Relaxed structures from a DFT study of MoF6 adsorbed on hydroxylated wurtzite ZnO(10-10), with 3.0 terminal OH, 3.0 bridging OH and 3.0 H2O per nm²

They can include metastable forms and reference structures, such as a clean host or a free molecule. Learned potentials proposed many of the starting structures, and made any amorphous part.

A slab (F6H32MoO80Zn64), relaxed in r2SCAN+rVV10 with the first 88 atoms held:
183
Lattice="12.9027 0 0 0 10.3924 0 0 0 35" pbc="T T F"
H 1.854 4.167 5.003
H 8.318 4.17 5.008
H 1.847 9.373 5
H 8.319 9.37 5.009
H 6.069 4.037 5.57
H 12.515 4.037 5.569
H 6.075 9.238 5.571
H 12.517 9.236 5.568
O 1.286 4.003 5.761
O 5.088 4.026 5.765
O 7.744 4.007 5.762
O 11.533 4.026 5.764
O 1.282 9.206 5.76
O 5.092 9.226 5.764
O 7.747 9.205 5.763
O 11.533 9.224 5.76
H 4.942 3.122 6.176
H 11.389 3.121 6.174
H 4.946 8.321 6.171
H 11.388 8.32 6.169
H 1.544 2.453 6.562
H 7.999 2.456 6.565
H 1.546 7.647 6.561
H 8.002 7.651 6.565
O 4.84 1.925 7.349
O 11.291 1.925 7.347
Zn 1.596 5.087 7.326
Zn 8.048 5.091 7.327
O 4.841 7.121 7.347
O 11.292 7.121 7.347
Zn 1.595 10.286 7.326
Zn 8.048 10.287 7.33
Zn 4.858 0.016 7.388
Zn 11.307 0.016 7.384
O 1.598 1.899 7.387
O 8.049 1.902 7.389
Zn 4.857 5.213 7.388
Zn 11.308 5.212 7.388
O 1.599 7.095 7.386
O 8.051 7.097 7.39
Zn 3.285 2.573 8.286
Zn 6.37 2.577 8.334
Zn 9.738 2.574 8.288
Zn 12.822 2.575 8.333
O 3.223 4.545 8.29
O 9.675 4.546 8.292
Zn 3.287 7.769 8.285
Zn 6.372 7.772 8.333
Zn 9.739 7.77 8.288
Zn 12.823 7.772 8.332
O 3.223 9.742 8.289
O 9.676 9.742 8.292
O 0.008 4.541 8.365
O 6.46 4.542 8.366
O 0.007 9.737 8.365
O 6.46 9.737 8.367
O 3.217 1.942 10.145
O 9.669 1.943 10.146
O 3.217 7.139 10.144
O 9.669 7.139 10.147
O 0 1.941 10.18
O 6.451 1.942 10.181
Zn 0.002 5.164 10.217
Zn 3.221 5.161 10.169
Zn 6.453 5.164 10.218
Zn 9.673 5.161 10.171
O 0 7.138 10.18
O 6.451 7.138 10.181
Zn 0.001 10.359 10.217
Zn 3.221 10.357 10.169
Zn 6.452 10.36 10.218
Zn 9.673 10.357 10.171
Zn 1.617 2.58 11.08
Zn 4.825 2.575 11.082
Zn 8.068 2.58 11.08
Zn 11.278 2.576 11.082
O 1.624 4.546 11.136
O 4.824 4.545 11.131
O 8.075 4.546 11.136
O 11.277 4.545 11.132
Zn 1.617 7.777 11.079
Zn 4.826 7.771 11.081
Zn 8.068 7.777 11.08
Zn 11.279 7.772 11.082
O 1.623 9.742 11.136
O 4.824 9.74 11.131
O 8.075 9.743 11.136
O 11.276 9.74 11.132
O 8.058 7.155 12.949
Zn 1.602 0.007 12.98
Zn 4.838 0.003 12.97
Zn 8.069 0.002 12.984
O 1.611 1.973 12.971
O 4.83 1.967 12.96
O 8.055 1.967 12.963
O 11.288 1.962 12.968
Zn 1.599 5.196 12.981
Zn 4.826 5.186 12.977
Zn 8.074 5.179 12.995
Zn 11.295 5.182 12.982
O 1.592 7.166 12.95
O 4.83 7.161 12.953
O 11.297 7.157 12.952
Zn 11.291 10.385 12.985
Zn 3.227 2.596 13.921
Zn 6.443 2.592 13.912
Zn 9.67 2.562 13.937
Zn 12.894 2.584 13.932
O 9.688 4.532 13.884
O 0.007 4.561 13.923
O 3.208 4.565 13.897
O 6.441 4.563 13.892
Zn 3.207 7.784 13.866
Zn 6.453 7.768 13.888
Zn 9.675 7.793 13.872
Zn 12.893 7.779 13.921
O 6.443 9.747 13.908
O 0.006 9.759 13.928
O 3.226 9.761 13.908
O 9.673 9.768 13.916
Zn 6.482 0.029 15.723
Zn 3.219 0.064 15.703
Zn 3.263 5.194 15.74
Zn 9.803 5.201 15.725
O 3.185 7.18 15.72
O 9.69 7.165 15.704
Zn 12.822 0.006 15.781
O 9.636 1.937 15.805
O 3.263 1.995 15.793
O 6.439 1.955 15.777
O 12.89 1.971 15.807
Zn 6.35 5.186 15.755
Zn 12.84 5.189 15.783
O 6.422 7.178 15.766
O 12.899 7.166 15.793
Zn 9.754 10.372 15.784
O 8.077 4.609 16.514
O 8.06 9.61 16.64
O 1.612 4.522 16.709
O 11.309 4.528 16.717
O 4.796 4.585 16.704
Zn 4.803 7.702 16.688
Zn 11.265 7.809 16.734
O 1.631 9.728 16.698
O 4.837 9.703 16.69
O 11.296 9.723 16.746
Zn 1.61 2.52 16.768
Zn 8.046 2.602 16.785
Zn 11.231 2.631 16.799
Zn 4.914 2.678 16.84
Zn 8.075 7.605 16.751
Zn 1.597 7.714 16.776
H 8.136 5.042 17.404
H 1.663 5.078 17.532
H 8.045 10.077 17.505
H 4.794 10.199 17.535
H 1.659 10.293 17.52
H 11.337 0.457 17.914
H 11.197 5.718 17.935
H 4.73 5.731 17.972
F 7.806 1.105 18.288
O 1.905 1.416 18.336
O 1.933 6.638 18.333
O 8.441 6.582 18.306
O 11.043 6.623 18.33
O 4.44 1.418 18.387
O 11.394 1.365 18.354
F 6.64 3.153 18.352
O 4.564 6.644 18.354
H 3.576 6.649 18.539
H 10.051 6.617 18.523
H 3.434 1.44 18.579
F 9.164 3.161 18.558
H 10.657 1.419 18.993
H 1.282 1.54 19.059
H 7.868 6.578 19.078
H 1.371 6.79 19.098
H 4.975 1.555 19.193
Mo 7.83 2.459 19.932
F 9.271 1.218 20.143
F 7.532 4.282 20.214
O 6.418 1.653 20.365
F 8.391 2.71 21.687
